First-principles data

Q: What does PET-OMAD-S (machine-learned potential) give for L12 NbRu3 (at 7.5 GPa)?
A: The mean atomic volume is 14 A^3/atom.

Q: What does PBE+D3(BJ) give for Ta2Pt3SSe9 [P3m1]?
A: The mass per unit volume is 9.026 g/cm^3, the average distance from each atom to its closest neighbor is 2.536 Å, the a-axis length is 3.631 Å, the cell length c is 27.23 Å and the Ta-site bond length averaged over the 6 nearest neighbours is 2.603 Å.

Q: What does DFT-r2SCAN give for elemental antimony [No. 141]?
A: The D(E) averaged from about 0.4 eV below to about 0.4 eV above EF is 0.516 states/eV per atom.

Task: estimate the PET-MAD-S 1.6 (machine-learned potential) result for Li2GeWO6 [No. 83].
Answer: incompressibility 167 GPa

Task: estimate the DFT-PBE result for BaFe2HfO6 [No. 146] (+2% biaxial strain in the (10-10) plane, other dimensions held) (remark: doubtful).
Answer: electron effective mass 4.61 m₀

Task: estimate the DFT (LDA) result for ordered In0.5Al0.5As0.5P0.5 [No. 156] (remark: without LO-TO splitting).
Answer: highest-frequency Γ mode without LO–TO splitting 414 1/cm

Task: estimate the DFT-PBEsol result for willemite-II trisilicon tetranitride (-2% biaxial strain in the (001) plane).
Answer: static k value 10
In the lab, unstrained Si3N4 (phase not stated) shows a static permittivity of 7.5 (300 K).

Task: estimate the DFT (LDA) result for YTaO4 [P-4m2].
Answer: directionally averaged hole effective mass (harmonic mean) 1.399 m₀

Task: estimate the DFT-PBEsol result for LiInAuSn [No. 216].
Answer: frequency of the lowest Γ-point optical mode (negative values denote imaginary frequencies) 65.54 1/cm

Q: What does HSEsol give for ScInGa2O6 [R3] (-1.5% biaxial strain in the (0001) plane)?
A: The computed E_gap is 4.6 eV.

Q: What does DFT-PBE give for zinc-blende Si0.5Ge0.5 [No. 216]?
A: The incompressibility is 74 GPa.

Q: What does PBE+D3 give for Au3Pb [No. 59]?
A: The D(E) averaged from about 0.2 eV below to about 0.2 eV above EF is 0.297 states/eV per atom.

Q: What does PET-OMat-S (machine-learned potential) give for a nanosheet of molybdenum(IV) selenide (-1.2% uniaxial strain in its plane, at right angles to a shortest lattice vector)?
A: The frequency of the lowest Γ-point optical mode (negative values denote imaginary frequencies) is 162.0 1/cm.

Q: What does DFT-PBEsol give for ordered Sn0.5Ge0.5O2 [No. 30] (-3% biaxial strain in the (001) plane)?
A: The total energy per atom referenced to zero strain is 22.80 meV/atom and the ⟨σ∥⟩ (tension positive) is -11.21 GPa.

Task: estimate the DFT-PBEsol result for MgCdCu2O4 [R3m].
Answer: D(E) averaged from about 0.2 eV below to about 0.2 eV above EF 0.702 states/eV per atom, spin polarization ratio near the Fermi energy -13.49 % and maximum site-projected spin moment 0.225 μ_B

Task: estimate the HSE06@PBE result for altaite (lead(II) telluride) (+1% uniaxial strain along [001]).
Answer: computed E_gap 1.2 eV
In the lab, unstrained PbTe (cubic, Fm-3m) shows a band gap of 0.31 eV (298 K).

Task: estimate the optB88-vdW result for ordered Ta0.2Nb0.8N [No. 12].
Answer: heat of formation -1.4 eV atom⁻¹

Q: What does DFT-PBEsol give for RuCo2NiSi8 [No. 47] (+1.5% biaxial strain in the (001) plane)?
A: The D(E) averaged from about 0.4 eV below to about 0.4 eV above EF is 0.358 states/eV per atom and the ⟨σ∥⟩ (tension positive) is 3.230 GPa.

Task: estimate the DFT-PBE result for Zr4C3N [No. 166] (-0.8% biaxial strain in the (10-10) plane).
Answer: D(E) averaged from about 0.2 eV below to about 0.2 eV above EF 0.163 states/eV per atom, total energy per atom referenced to zero strain 2.784 meV/atom and ⟨σ∥⟩ (tension positive) -4.180 GPa

Q: What does GFN1-xTB (tight binding) give for InGa5N5Sb [No. 156] (remark: without LO-TO splitting)?
A: The highest-frequency Γ mode without LO–TO splitting is 525 1/cm.

Task: estimate the PET-MAD-S 1.6 (machine-learned potential) result for Ni2GaSb [No. 31] (+2.4% biaxial strain in the (001) plane).
Answer: mean atomic volume 15 A^3/atom

Q: What does GFN1-xTB (tight binding) give for ordered Sn0.25Si0.75C [No. 215] (+1.6% uniaxial strain along [111], other dimensions held)?
A: The total energy per atom referenced to zero strain is 3.573 meV/atom and the uniaxial stress (+ tensile, − compressive) is 6.039 GPa.

Q: What does GFN1-xTB (tight binding) give for InGa5P5Sb [No. 156]?
A: The incompressibility is 69 GPa.

Task: estimate the DFT-r2SCAN result for ordered Ge0.2Si0.8C [No. 160].
Answer: computed lowest direct band-gap energy E_dir 3.521 eV